Calculated properties

When orthorhombic AlGa₂PSb₂ in Imm2, orthorhombic is calculated with GGA-PBEsol, the directionally averaged hole effective mass (harmonic mean) is 0.126 m₀, the Voigt–Reuss–Hill shear modulus is 35.72 GPa, the modulus of elasticity (Hill average) is 89.83 GPa, the Poisson's ratio (Hill) is 0.258 and the hardness (Vickers, empirical estimate) is 5.393 GPa.
When cubic Co₃MnSe₄ in P-43m, cubic is calculated with GGA-PBEsol, the compression modulus is 60 GPa.
When cubic HgCa₂Ge in Fm-3m, cubic is calculated with GGA-PBEsol, the heat of formation is -0.65 eV/atom.
We ran MACE-MPA-0 (machine-learned potential) on orthorhombic Pb₂PtCaO₆ in Cmmm, orthorhombic (uniaxial [100] strain of +4.5%, laterally clamped) and found that its lowest zone-center optical phonon frequency (negative if imaginary) is 51.37 cm^-1.
We ran LDA on trigonal ZrLiRbF₆ in P312, trigonal and found that its average volume per atom is 15.5 A^3/atom.
We ran LDA on monoclinic ordered GeS₁.₅Se₀.₅ in Pm, monoclinic ((100) in-plane biaxial strain of +2%) and found that its theoretical min. direct gap is 0.336 eV.
We ran PET-OMat-S+D3(BJ) (machine-learned potential) on monoclinic ordered HgGeP₁.₅Sb₀.₅ in C2, monoclinic (remark: without LO-TO splitting) and found that its highest phonon wavenumber at q = 0 (without LO–TO splitting) is 365 cm^-1.
When orthorhombic Al₃GaN₃P in Amm2, orthorhombic (under an applied pressure of 1.5 GPa) is calculated with GGA-PBEsol (remark: without LO-TO splitting), the highest phonon wavenumber at q = 0 (without LO–TO splitting) is 605 cm^-1.
We ran HSE12s on tetragonal W₂P in I4/mcm, tetragonal and found that its theoretical bandgap energy is 0.00 eV.
We ran r²SCAN on orthorhombic Mg₂Ca₂AsTe₂Cl in Imm2, orthorhombic (remark: without LO-TO splitting) and found that its highest phonon wavenumber at q = 0 (without LO–TO splitting) is 289 cm^-1.
When BaSr2O3 in P-3m1 is calculated with HLE16, the direction-averaged optical dielectric constant is 3.333, the mean long-wavelength refractive index is 1.826 and the extraordinary minus ordinary refractive index is 0.000.
When ZrFe4Co in R3m is calculated with EAM (force field), the Voigt–Reuss–Hill shear modulus is 84.04 GPa, the modulus of elasticity (Hill average) is 221.4 GPa, the Γ-point frequency of the computational cell's topmost phonon branch is 467.7 cm^-1, the enthalpy of mixing ΔH_mix from the F-43m end members ZrCo₅ and ZrFe₅ is -17.08 meV/atom, the Poisson's ratio (Hill) is 0.317 and the longitudinal sound velocity vl (polycrystalline) is 6.192 km s⁻¹.
When PtPdNi2Si2 in P4mm (+0.8% uniaxial strain along [001]) is calculated with LDA, the electronic density of states near the Fermi level (within about 0.2 eV) is 0.155 states/eV per atom, the E(ε) − E(0) is 0.681 meV/atom and the stress along the uniaxial loading direction (positive for tension) is 2.193 GPa.
We ran HSE06 on ZnPd2Cu in Fm-3m (remark: without LO-TO splitting) and found that its highest phonon wavenumber at q = 0 (without LO–TO splitting) is 205 cm^-1.
We ran GGA-PBEsol on tetragonal SnPdMg₅ in P4/mmm, tetragonal and found that its average volume per atom is 20.9 A^3/atom.
We ran r2SCAN+D3(BJ)-ATM on tetragonal V₂ScLuO₈ in I-4, tetragonal and found that its heat of formation is -3.19 eV/atom.